Computed values

compound, space group, system, theory, remark, result
cubic ordered In0.25Al0.75As, P-43m, "Nb-on-Al substitution (NbAl), ordered alloy, under the most favorable growth conditions for the defect, Δμ_Nb = -0.8 eV and Δμ_Al = -0.47 eV relative to the elemental phases", r²SCAN with HSE06 band edges, not checked against measurements, formation energy with Fermi level in mid gap 2.36 eV
monoclinic HfO2, P21/c, "La on Hf's site next to interstitial Li, charge +1, spin 1/2, about C1 symmetry, nucleus: Hf with 7 O at 1.99 to 2.26 Å, 2.23 Å from the atom with the most spin", r²SCAN on HSE06 geometries, the isotropic part lacks core polarization, isotropic ¹⁷⁷Hf hyperfine coupling a -17.4 MHz; axial ¹⁷⁷Hf hyperfine coupling b (A∥ = a + 2b) -0.79 MHz